Calculated properties

crystal  system  method  E_form [eV]
rock-salt silver(I) chloride  neutral interstitial O atom (O_i), Cl-rich case, periodic cell with 32 atoms  SevenNet-0 (machine-learned potential)  1.07